At the PBE0-D3(BJ)//ωB97X-D3(BJ) level, dissociative ionization of gas-phase SeHI by electron impact to give SeH⁺ + I + 2e⁻ (remark: not checked against measurements) shows a thermochemical onset at 0 K of 11.57 eV.